Relaxed structures from a DFT study of Ag substituting for Al at the Σ3 (111)[1-10] symmetric tilt grain boundary in CsCl-type IrAl

They can include metastable forms and reference structures, such as a clean host or a free molecule. Learned potentials proposed many of the starting structures, and made any amorphous part.

A periodic cell (1 Ag, 63 Al and 64 Ir atoms), relaxed in r2SCAN:
128
Lattice="11.9744 0 0 0 11.9744 0 0 0 11.9744" pbc="T T T"
Ir 5.997 0.001 0.002
Ir 8.969 0.001 0.002
Ir 5.997 2.992 0.002
Ir 8.969 2.992 0.002
Ir 0 5.997 0.002
Ir 2.992 5.998 0.001
Ir 5.989 5.989 0
Ir 8.977 5.989 0
Ir 0 8.97 0.002
Ir 2.991 8.97 0.002
Ir 5.989 8.978 0
Ir 8.977 8.978 0
Ag 1.496 1.496 1.497
Al 4.456 1.497 1.497
Al 7.483 1.497 1.497
Al 10.511 1.496 1.497
Al 1.496 4.457 1.497
Al 4.493 4.494 1.497
Al 7.483 4.488 1.497
Al 10.473 4.494 1.497
Al 1.496 7.484 1.497
Al 4.487 7.484 1.497
Al 7.483 7.484 1.497
Al 10.479 7.484 1.497
Al 1.496 10.51 1.497
Al 4.493 10.474 1.497
Al 7.483 10.479 1.497
Al 10.473 10.474 1.497
Ir 5.997 0.001 2.992
Ir 8.969 0.001 2.992
Ir 3.047 3.047 3.048
Ir 5.997 2.992 2.992
Ir 8.969 2.992 2.992
Ir 11.919 3.048 3.048
Ir 0 5.997 2.993
Ir 2.992 5.998 2.993
Ir 5.989 5.989 2.994
Ir 8.977 5.989 2.994
Ir 0 8.97 2.993
Ir 2.992 8.97 2.993
Ir 5.989 8.978 2.994
Ir 8.977 8.978 2.994
Ir 3.047 11.92 3.048
Ir 11.919 11.92 3.049
Al 1.496 1.496 4.456
Al 4.493 1.497 4.494
Al 7.483 1.496 4.488
Al 10.473 1.496 4.494
Al 1.496 4.494 4.493
Al 4.495 4.496 4.496
Al 7.483 4.487 4.488
Al 10.471 4.497 4.496
Al 1.496 7.484 4.488
Al 4.487 7.484 4.487
Al 7.483 7.484 4.491
Al 10.479 7.484 4.488
Al 1.496 10.474 4.494
Al 4.495 10.471 4.496
Al 7.483 10.48 4.488
Al 10.471 10.471 4.496
Ir 0.001 0.001 5.998
Ir 2.991 0.001 5.998
Ir 5.989 0 5.99
Ir 8.978 0 5.99
Ir 0.001 2.992 5.998
Ir 2.991 2.992 5.998
Ir 5.988 2.993 5.99
Ir 8.978 2.993 5.99
Ir -0.001 5.989 5.99
Ir 2.993 5.989 5.99
Ir 5.987 5.987 5.988
Ir 8.979 5.987 5.988
Ir -0.001 8.978 5.99
Ir 2.993 8.978 5.99
Ir 5.987 8.98 5.988
Ir 8.98 8.98 5.988
Al 1.496 1.497 7.484
Al 4.487 1.496 7.484
Al 7.483 1.497 7.484
Al 10.479 1.497 7.484
Al 1.496 4.488 7.484
Al 4.487 4.487 7.484
Al 7.483 4.491 7.484
Al 10.479 4.487 7.484
Al 1.496 7.484 7.484
Al 4.49 7.484 7.484
Al 7.483 7.484 7.484
Al 10.476 7.484 7.484
Al 1.496 10.479 7.484
Al 4.487 10.48 7.484
Al 7.483 10.476 7.484
Al 10.479 10.48 7.484
Ir 0.001 0.001 8.97
Ir 2.991 0.001 8.971
Ir 5.988 0 8.979
Ir 8.978 0 8.979
Ir 0.001 2.992 8.97
Ir 2.991 2.992 8.97
Ir 5.988 2.993 8.979
Ir 8.978 2.993 8.979
Ir -0.001 5.989 8.978
Ir 2.993 5.989 8.978
Ir 5.987 5.987 8.981
Ir 8.979 5.987 8.98
Ir -0.001 8.978 8.979
Ir 2.993 8.978 8.979
Ir 5.987 8.98 8.981
Ir 8.98 8.98 8.981
Al 1.496 1.497 10.512
Al 4.493 1.497 10.475
Al 7.483 1.497 10.48
Al 10.473 1.496 10.475
Al 1.496 4.494 10.475
Al 4.495 4.496 10.472
Al 7.483 4.488 10.481
Al 10.471 4.497 10.472
Al 1.496 7.484 10.481
Al 4.487 7.484 10.481
Al 7.483 7.484 10.478
Al 10.48 7.484 10.481
Al 1.496 10.474 10.475
Al 4.495 10.471 10.472
Al 7.483 10.48 10.481
Al 10.471 10.471 10.472
Ir 3.047 3.048 11.92
Ir 11.919 3.048 11.92
Ir 3.047 11.92 11.92
Ir 11.919 11.92 11.92

A periodic cell (1 Ag, 63 Al and 64 Ir atoms), relaxed in r2SCAN with the first 20 atoms held:
128
Lattice="8.4672 0 0 4.2336 7.3328 0 0 0 28.9184" pbc="T T T"
Al 3.175 0.611 0
Al 7.409 0.611 0
Al 5.292 4.277 0
Al 9.526 4.277 0
Ir 3.175 3.055 1.289
Ir 7.409 3.055 1.289
Ir 5.292 6.722 1.289
Ir 9.526 6.722 1.289
Al 1.058 1.833 1.959
Al 5.292 1.833 1.959
Al 3.175 5.5 1.959
Al 7.409 5.5 1.959
Al 1.058 1.833 26.959
Al 5.292 1.833 26.959
Al 3.175 5.5 26.959
Al 7.409 5.5 26.959
Ir 3.175 3.055 27.63
Ir 7.409 3.055 27.63
Ir 5.292 6.722 27.63
Ir 9.526 6.722 27.63
Ir 3.175 0.611 2.969
Ir 7.409 0.611 2.968
Ir 5.292 4.278 2.969
Ir 9.526 4.278 2.969
Al 3.176 3.056 3.784
Al 7.41 3.056 3.784
Al 5.293 6.723 3.784
Al 9.527 6.723 3.784
Ir 1.059 1.834 4.66
Ir 5.293 1.834 4.66
Ir 3.176 5.501 4.66
Ir 7.409 5.501 4.66
Al 3.176 0.613 5.49
Al 7.41 0.613 5.489
Al 5.293 4.279 5.49
Al 9.527 4.279 5.49
Ir 3.177 3.057 6.375
Ir 7.41 3.057 6.374
Ir 5.293 6.724 6.374
Ir 9.528 6.724 6.374
Al 1.061 1.836 7.23
Al 5.293 1.836 7.23
Al 3.177 5.501 7.229
Al 7.411 5.502 7.226
Ir 3.178 0.614 8.078
Ir 7.411 0.614 8.079
Ir 5.294 4.28 8.078
Ir 9.528 4.28 8.078
Al 3.178 3.058 8.972
Al 7.411 3.058 8.965
Al 5.295 6.724 8.965
Al 9.528 6.724 8.965
Ir 1.064 1.837 9.795
Ir 5.293 1.837 9.795
Ir 3.178 5.5 9.795
Ir 7.412 5.503 9.79
Al 3.178 0.61 10.673
Al 7.412 0.614 10.669
Al 5.299 4.283 10.673
Al 9.525 4.282 10.672
Ir 3.179 3.059 11.489
Ir 7.412 3.051 11.475
Ir 5.289 6.729 11.475
Ir 9.535 6.729 11.475
Al 1.076 1.844 12.518
Al 5.282 1.844 12.518
Al 3.179 5.487 12.518
Al 7.412 5.503 12.477
Ir 3.18 0.546 13.175
Ir 7.414 0.615 13.154
Ir 5.355 4.315 13.175
Ir 9.471 4.315 13.175
Al 7.418 3.02 14.459
Ag 3.181 3.059 14.459
Al 5.266 6.748 14.459
Al 9.572 6.749 14.459
Ir 3.181 0.546 15.743
Ir 5.356 4.314 15.743
Ir 9.472 4.315 15.743
Ir 7.415 0.614 15.765
Al 1.077 1.844 16.401
Al 5.284 1.843 16.4
Al 3.18 5.487 16.401
Al 7.413 5.502 16.441
Ir 3.18 3.058 17.429
Ir 7.414 3.05 17.443
Ir 5.291 6.728 17.443
Ir 9.537 6.728 17.444
Al 3.18 0.609 18.246
Al 7.413 0.613 18.249
Al 5.3 4.282 18.246
Al 9.526 4.282 18.246
Ir 1.065 1.837 19.124
Ir 5.295 1.837 19.124
Ir 3.18 5.499 19.124
Ir 7.413 5.502 19.128
Al 3.179 3.057 19.947
Al 7.413 3.057 19.953
Al 5.296 6.724 19.953
Al 9.53 6.724 19.954
Ir 3.179 0.613 20.841
Ir 7.412 0.613 20.839
Ir 5.295 4.279 20.841
Ir 9.53 4.279 20.841
Al 1.062 1.835 21.689
Al 5.294 1.835 21.689
Al 3.179 5.5 21.689
Al 7.412 5.501 21.692
Ir 3.178 3.057 22.544
Ir 7.412 3.056 22.544
Ir 5.294 6.723 22.544
Ir 9.529 6.723 22.544
Al 3.178 0.613 23.429
Al 7.411 0.612 23.43
Al 5.294 4.278 23.429
Al 9.528 4.278 23.429
Ir 1.06 1.834 24.258
Ir 5.294 1.834 24.258
Ir 3.177 5.5 24.258
Ir 7.41 5.5 24.259
Al 3.177 3.056 25.134
Al 7.41 3.056 25.135
Al 5.293 6.723 25.135
Al 9.527 6.723 25.135
Ir 3.176 0.611 25.95
Ir 7.409 0.611 25.95
Ir 5.293 4.278 25.95
Ir 9.526 4.278 25.95

A periodic cell (1 Ag, 63 Al and 64 Ir atoms), relaxed in r2SCAN with the first 20 atoms held:
128
Lattice="8.4672 0 0 4.2336 7.3328 0 0 0 28.9184" pbc="T T T"
Al 3.175 0.611 0
Al 7.409 0.611 0
Al 5.292 4.277 0
Al 9.526 4.277 0
Ir 3.175 3.055 1.289
Ir 7.409 3.055 1.289
Ir 5.292 6.722 1.289
Ir 9.526 6.722 1.289
Al 1.058 1.833 1.959
Al 5.292 1.833 1.959
Al 3.175 5.5 1.959
Al 7.409 5.5 1.959
Al 1.058 1.833 26.959
Al 5.292 1.833 26.959
Al 3.175 5.5 26.959
Al 7.409 5.5 26.959
Ir 3.175 3.055 27.63
Ir 7.409 3.055 27.63
Ir 5.292 6.722 27.63
Ir 9.526 6.722 27.63
Ir 3.175 0.612 2.967
Ir 7.409 0.611 2.967
Ir 5.292 4.278 2.967
Ir 9.526 4.277 2.967
Al 3.175 3.055 3.785
Al 7.411 3.055 3.785
Al 5.293 6.724 3.785
Al 9.526 6.722 3.783
Ir 1.059 1.834 4.662
Ir 5.293 1.834 4.657
Ir 3.177 5.5 4.657
Ir 7.409 5.5 4.657
Al 3.176 0.613 5.491
Al 7.411 0.613 5.491
Al 5.293 4.278 5.491
Al 9.527 4.277 5.491
Ir 3.174 3.055 6.373
Ir 7.413 3.055 6.373
Ir 5.294 6.726 6.373
Ir 9.527 6.723 6.367
Al 5.294 1.837 7.223
Al 3.18 5.5 7.223
Al 7.409 5.5 7.223
Al 1.06 1.834 7.252
Ir 3.182 0.61 8.076
Ir 7.407 0.61 8.076
Ir 5.295 4.279 8.072
Ir 9.528 4.284 8.076
Al 3.176 3.056 8.97
Al 7.414 3.056 8.97
Al 5.295 6.726 8.97
Al 9.528 6.723 8.958
Ir 1.062 1.835 9.797
Ir 5.295 1.834 9.776
Ir 3.178 5.502 9.776
Ir 7.413 5.502 9.777
Al 3.164 0.621 10.688
Al 7.426 0.621 10.688
Al 5.295 4.279 10.669
Al 9.529 4.263 10.688
Ir 9.529 6.724 11.435
Ir 3.206 3.073 11.489
Ir 7.385 3.073 11.489
Ir 5.296 6.692 11.489
Al 5.296 1.843 12.461
Al 3.186 5.498 12.461
Al 7.407 5.499 12.462
Ag 1.062 1.835 12.798
Ir 3.315 0.537 13.192
Ir 7.276 0.534 13.193
Ir 5.297 4.28 13.184
Ir 9.532 4.435 13.192
Al 3.202 3.071 14.462
Al 7.403 3.073 14.463
Al 5.304 6.708 14.463
Al 9.532 6.726 14.456
Ir 3.164 0.623 15.75
Ir 7.429 0.623 15.749
Ir 9.53 4.262 15.75
Ir 5.297 4.281 15.755
Al 1.062 1.835 16.419
Al 5.296 1.835 16.417
Al 3.178 5.503 16.417
Al 7.414 5.503 16.418
Ir 3.179 3.058 17.434
Ir 7.413 3.058 17.434
Ir 5.296 6.724 17.434
Ir 9.53 6.724 17.422
Al 3.177 0.614 18.247
Al 7.413 0.614 18.247
Al 5.295 4.279 18.248
Al 9.529 4.278 18.247
Ir 1.062 1.835 19.125
Ir 5.295 1.833 19.123
Ir 3.177 5.503 19.123
Ir 7.414 5.503 19.123
Al 3.178 3.057 19.952
Al 7.411 3.057 19.952
Al 5.295 6.723 19.952
Al 9.528 6.724 19.95
Ir 3.178 0.613 20.839
Ir 7.411 0.612 20.839
Ir 5.294 4.279 20.838
Ir 9.528 4.279 20.839
Al 1.06 1.835 21.69
Al 5.294 1.834 21.69
Al 3.177 5.501 21.69
Al 7.411 5.501 21.69
Ir 3.177 3.057 22.543
Ir 7.41 3.057 22.543
Ir 5.294 6.723 22.543
Ir 9.527 6.723 22.543
Al 3.177 0.612 23.429
Al 7.41 0.612 23.429
Al 5.293 4.278 23.429
Al 9.527 4.279 23.429
Ir 1.059 1.834 24.258
Ir 5.293 1.834 24.258
Ir 3.176 5.5 24.258
Ir 7.409 5.5 24.258
Al 3.176 3.056 25.135
Al 7.41 3.056 25.135
Al 5.293 6.722 25.135
Al 9.526 6.722 25.135
Ir 3.175 0.611 25.95
Ir 7.409 0.611 25.949
Ir 9.526 4.278 25.95
Ir 5.292 4.278 25.95

A slab (1 Ag, 63 Al and 64 Ir atoms), relaxed in r2SCAN with the first 20 atoms held:
128
Lattice="8.4672 0 0 4.2336 7.3328 0 0 0 40.12" pbc="T T F"
Al 5.289 1.839 17.598
Al 9.523 1.839 17.598
Al 7.406 5.506 17.598
Al 11.639 5.506 17.598
Ir 3.172 3.061 18.259
Ir 7.406 3.061 18.259
Ir 5.289 6.728 18.259
Ir 9.523 6.728 18.259
Al 3.172 0.617 19.563
Al 7.406 0.617 19.563
Al 5.289 4.283 19.563
Al 9.523 4.283 19.563
Ir 3.172 3.061 20.841
Ir 7.406 3.061 20.841
Ir 5.289 6.728 20.841
Ir 9.523 6.728 20.841
Al 5.289 1.839 21.519
Al 9.523 1.839 21.519
Al 7.406 5.506 21.519
Al 11.639 5.506 21.519
Ir 3.172 0.618 6.493
Ir 7.406 0.618 6.493
Ir 5.289 4.285 6.493
Ir 9.523 4.285 6.493
Al 5.289 1.839 7.069
Al 9.523 1.839 7.069
Al 7.406 5.505 7.069
Al 11.64 5.505 7.069
Ir 3.172 3.061 8.054
Ir 7.406 3.061 8.054
Ir 5.289 6.728 8.054
Ir 9.523 6.727 8.054
Al 3.172 0.616 8.881
Al 7.406 0.616 8.881
Al 5.289 4.283 8.881
Al 9.523 4.283 8.881
Ir 5.289 1.839 9.761
Ir 9.523 1.839 9.761
Ir 7.406 5.505 9.761
Ir 11.639 5.505 9.761
Al 3.172 3.06 10.567
Al 7.406 3.06 10.567
Al 5.289 6.727 10.567
Al 9.523 6.727 10.567
Ir 3.172 0.616 11.479
Ir 7.406 0.616 11.479
Ir 5.289 4.283 11.479
Ir 9.523 4.283 11.479
Al 5.289 1.838 12.321
Al 9.523 1.838 12.321
Al 7.406 5.505 12.321
Al 11.639 5.505 12.321
Ir 3.172 3.061 13.175
Ir 7.406 3.061 13.175
Ir 5.289 6.727 13.175
Ir 9.523 6.727 13.175
Al 3.172 0.617 14.06
Al 7.406 0.617 14.06
Al 5.289 4.283 14.061
Al 9.523 4.283 14.061
Ir 5.289 1.839 14.89
Ir 9.523 1.839 14.89
Ir 7.406 5.505 14.89
Ir 11.639 5.505 14.89
Al 3.172 3.061 15.764
Al 7.406 3.061 15.764
Al 5.289 6.727 15.764
Al 9.523 6.727 15.764
Ir 3.172 0.618 16.581
Ir 7.406 0.618 16.581
Ir 5.289 4.284 16.582
Ir 9.523 4.284 16.581
Ir 3.172 0.617 22.522
Ir 7.406 0.617 22.522
Ir 5.289 4.283 22.522
Ir 9.523 4.283 22.522
Al 3.172 3.059 23.341
Al 7.406 3.059 23.338
Al 5.289 6.726 23.338
Al 9.523 6.726 23.338
Ir 5.289 1.837 24.214
Ir 9.523 1.837 24.214
Ir 7.406 5.503 24.215
Ir 11.639 5.504 24.214
Al 3.172 0.616 25.048
Al 7.406 0.614 25.048
Al 5.288 4.28 25.048
Al 9.524 4.28 25.048
Ir 3.172 3.058 25.93
Ir 7.406 3.058 25.924
Ir 5.29 6.724 25.924
Ir 9.522 6.724 25.924
Al 5.288 1.836 26.791
Al 9.524 1.836 26.791
Al 7.406 5.501 26.793
Al 11.639 5.5 26.792
Ir 3.172 0.616 27.632
Ir 7.406 0.612 27.63
Ir 5.285 4.276 27.633
Ir 9.526 4.276 27.633
Al 3.172 3.057 28.543
Al 7.406 3.057 28.503
Al 5.29 6.722 28.504
Al 9.521 6.722 28.504
Ir 5.295 1.829 29.35
Ir 9.516 1.829 29.35
Ir 7.406 5.5 29.349
Ir 11.639 5.509 29.35
Al 3.172 0.613 30.251
Al 7.406 0.612 30.266
Al 5.288 4.278 30.251
Al 9.523 4.278 30.251
Ir 7.406 3.045 31.007
Ir 3.172 3.056 31.037
Ir 5.279 6.728 31.008
Ir 9.532 6.728 31.008
Al 1.072 1.844 32.139
Al 5.272 1.844 32.139
Al 3.172 5.481 32.141
Al 7.405 5.501 32.136
Ir 3.172 0.567 32.724
Ir 5.329 4.303 32.723
Ir 9.482 4.302 32.723
Ir 7.406 0.613 32.766
Al 7.405 3.048 33.6
Al 5.283 6.725 33.602
Al 9.528 6.725 33.602
Ag 3.172 3.056 33.991

A slab (1 Ag, 63 Al and 64 Ir atoms), relaxed in r2SCAN with the first 20 atoms held:
128
Lattice="8.4672 0 0 4.2336 7.3328 0 0 0 40.12" pbc="T T F"
Al 5.289 1.839 17.598
Al 9.523 1.839 17.598
Al 7.406 5.506 17.598
Al 11.639 5.506 17.598
Ir 3.172 3.061 18.259
Ir 7.406 3.061 18.259
Ir 5.289 6.728 18.259
Ir 9.523 6.728 18.259
Al 3.172 0.617 19.563
Al 7.406 0.617 19.563
Al 5.289 4.283 19.563
Al 9.523 4.283 19.563
Ir 3.172 3.061 20.841
Ir 7.406 3.061 20.841
Ir 5.289 6.728 20.841
Ir 9.523 6.728 20.841
Al 5.289 1.839 21.519
Al 9.523 1.839 21.519
Al 7.406 5.506 21.519
Al 11.639 5.506 21.519
Ag 3.174 3.058 5.178
Ir 7.406 0.619 6.483
Ir 3.172 0.65 6.483
Ir 5.261 4.268 6.484
Ir 9.551 4.268 6.483
Al 7.407 5.505 7.027
Al 5.306 1.829 7.063
Al 9.506 1.829 7.064
Al 11.64 5.526 7.064
Ir 7.406 3.077 8.042
Ir 5.304 6.72 8.042
Ir 9.508 6.72 8.042
Ir 3.172 3.062 8.106
Al 3.172 0.614 8.887
Al 7.406 0.616 8.873
Al 5.292 4.285 8.887
Al 9.52 4.285 8.887
Ir 5.29 1.839 9.756
Ir 9.522 1.839 9.756
Ir 7.406 5.506 9.761
Ir 11.639 5.506 9.757
Al 3.172 3.061 10.592
Al 7.406 3.059 10.561
Al 5.288 6.728 10.561
Al 9.524 6.728 10.561
Ir 3.172 0.615 11.48
Ir 7.406 0.617 11.474
Ir 5.291 4.284 11.479
Ir 9.521 4.284 11.479
Al 5.29 1.838 12.32
Al 9.522 1.838 12.32
Al 7.406 5.505 12.32
Al 11.64 5.506 12.32
Ir 3.172 3.061 13.18
Ir 7.406 3.06 13.175
Ir 5.288 6.728 13.175
Ir 9.523 6.728 13.175
Al 3.172 0.616 14.061
Al 7.406 0.617 14.059
Al 5.29 4.284 14.062
Al 9.522 4.284 14.061
Ir 5.289 1.839 14.89
Ir 9.523 1.839 14.89
Ir 7.406 5.506 14.89
Ir 11.64 5.506 14.89
Al 3.172 3.062 15.766
Al 7.406 3.061 15.764
Al 5.289 6.728 15.764
Al 9.523 6.728 15.763
Ir 3.172 0.617 16.582
Ir 7.406 0.618 16.581
Ir 5.29 4.284 16.582
Ir 9.522 4.284 16.582
Ir 3.172 0.617 22.524
Ir 7.406 0.617 22.523
Ir 5.289 4.283 22.523
Ir 9.523 4.283 22.523
Al 3.172 3.06 23.343
Al 7.406 3.06 23.337
Al 5.289 6.726 23.337
Al 9.523 6.726 23.337
Ir 5.289 1.838 24.216
Ir 9.522 1.838 24.216
Ir 7.406 5.504 24.217
Ir 11.639 5.504 24.215
Al 3.172 0.618 25.047
Al 7.406 0.615 25.048
Al 5.287 4.28 25.047
Al 9.525 4.28 25.047
Ir 3.172 3.058 25.935
Ir 7.406 3.06 25.925
Ir 5.29 6.724 25.925
Ir 9.521 6.724 25.925
Al 5.287 1.837 26.789
Al 9.525 1.837 26.789
Al 7.406 5.502 26.795
Al 11.639 5.5 26.789
Ir 3.172 0.619 27.634
Ir 7.406 0.613 27.633
Ir 5.284 4.276 27.634
Ir 9.528 4.276 27.634
Al 7.406 3.06 28.498
Al 5.292 6.722 28.499
Al 9.52 6.722 28.499
Al 3.172 3.057 28.57
Ir 5.297 1.829 29.351
Ir 9.515 1.829 29.351
Ir 7.406 5.501 29.363
Ir 11.639 5.51 29.351
Al 3.172 0.618 30.241
Al 5.285 4.276 30.241
Al 9.527 4.276 30.241
Al 7.406 0.612 30.272
Ir 7.406 3.033 31.005
Ir 5.269 6.735 31.008
Ir 9.542 6.735 31.008
Ir 3.172 3.057 31.099
Al 1.081 1.851 32.126
Al 5.264 1.851 32.127
Al 3.172 5.471 32.128
Al 7.406 5.503 32.133
Ir 3.172 0.564 32.696
Ir 5.334 4.305 32.695
Ir 9.478 4.305 32.695
Ir 7.406 0.613 32.788
Al 7.406 3.062 33.575
Al 5.294 6.718 33.577
Al 9.518 6.718 33.577

A slab (64 Al and 64 Ir atoms), relaxed in r2SCAN with the first 20 atoms held:
128
Lattice="8.4672 0 0 4.2336 7.3328 0 0 0 40.12" pbc="T T F"
Al 5.289 1.839 17.598
Al 9.523 1.839 17.598
Al 7.406 5.506 17.598
Al 11.639 5.506 17.598
Ir 3.172 3.061 18.259
Ir 7.406 3.061 18.259
Ir 5.289 6.728 18.259
Ir 9.523 6.728 18.259
Al 3.172 0.617 19.563
Al 7.406 0.617 19.563
Al 5.289 4.283 19.563
Al 9.523 4.283 19.563
Ir 3.172 3.061 20.841
Ir 7.406 3.061 20.841
Ir 5.289 6.728 20.841
Ir 9.523 6.728 20.841
Al 5.289 1.839 21.519
Al 9.523 1.839 21.519
Al 7.406 5.506 21.519
Al 11.639 5.506 21.519
Al 3.174 3.057 5.618
Ir 7.407 0.611 6.486
Ir 3.174 0.688 6.454
Ir 5.226 4.241 6.454
Ir 9.589 4.242 6.454
Al 5.324 1.814 7.037
Al 9.49 1.814 7.037
Al 7.407 5.501 7.008
Al 11.641 5.539 7.041
Ir 7.407 3.088 8.02
Ir 5.318 6.708 8.02
Ir 9.496 6.708 8.02
Ir 3.174 3.057 8.141
Al 3.173 0.604 8.879
Al 7.407 0.613 8.867
Al 5.298 4.283 8.879
Al 9.516 4.283 8.879
Ir 1.063 1.839 9.752
Ir 5.284 1.839 9.752
Ir 3.173 5.494 9.752
Ir 7.407 5.502 9.757
Al 7.407 3.055 10.549
Al 5.288 6.725 10.549
Al 9.526 6.725 10.549
Al 3.173 3.057 10.633
Ir 3.173 0.609 11.478
Ir 7.407 0.613 11.465
Ir 5.294 4.282 11.478
Ir 9.52 4.282 11.478
Al 5.293 1.834 12.317
Al 9.52 1.834 12.317
Al 7.407 5.502 12.318
Al 11.64 5.507 12.317
Ir 3.173 3.059 13.186
Ir 7.407 3.057 13.171
Ir 5.289 6.726 13.171
Ir 9.524 6.726 13.171
Al 3.173 0.613 14.06
Al 7.407 0.615 14.056
Al 5.292 4.282 14.06
Al 9.521 4.282 14.06
Ir 5.29 1.838 14.889
Ir 9.523 1.838 14.889
Ir 7.406 5.504 14.889
Ir 11.64 5.504 14.889
Al 3.173 3.06 15.769
Al 7.406 3.059 15.762
Al 5.288 6.727 15.762
Al 9.524 6.727 15.762
Ir 3.173 0.616 16.581
Ir 7.406 0.617 16.579
Ir 5.29 4.284 16.581
Ir 9.522 4.284 16.581
Ir 3.172 0.617 22.524
Ir 7.406 0.617 22.523
Ir 5.289 4.284 22.523
Ir 9.523 4.284 22.523
Al 3.172 3.06 23.343
Al 7.406 3.061 23.337
Al 5.289 6.726 23.338
Al 9.523 6.726 23.338
Ir 5.29 1.838 24.216
Ir 9.522 1.838 24.216
Ir 7.406 5.505 24.217
Ir 11.64 5.505 24.216
Al 3.172 0.618 25.048
Al 7.406 0.615 25.048
Al 5.287 4.28 25.047
Al 9.525 4.28 25.047
Ir 3.172 3.059 25.936
Ir 7.406 3.061 25.925
Ir 5.291 6.725 25.925
Ir 9.521 6.725 25.925
Al 5.287 1.838 26.79
Al 9.525 1.838 26.79
Al 7.406 5.503 26.796
Al 11.64 5.5 26.79
Ir 3.172 0.62 27.635
Ir 7.406 0.614 27.633
Ir 5.284 4.277 27.635
Ir 9.528 4.277 27.635
Al 7.406 3.061 28.499
Al 5.292 6.723 28.499
Al 9.52 6.723 28.499
Al 3.172 3.058 28.571
Ir 5.297 1.83 29.352
Ir 9.515 1.83 29.352
Ir 7.406 5.502 29.363
Ir 11.64 5.512 29.351
Al 3.172 0.619 30.242
Al 5.285 4.278 30.242
Al 9.527 4.278 30.242
Al 7.406 0.614 30.273
Ir 7.406 3.035 31.006
Ir 5.27 6.735 31.009
Ir 9.542 6.735 31.009
Ir 3.172 3.058 31.1
Al 1.082 1.852 32.127
Al 5.263 1.852 32.128
Al 3.172 5.471 32.129
Al 7.406 5.504 32.133
Ir 3.172 0.565 32.696
Ir 5.334 4.307 32.696
Ir 9.478 4.307 32.696
Ir 7.406 0.614 32.79
Al 7.406 3.062 33.576
Al 5.293 6.72 33.578
Al 9.519 6.72 33.578
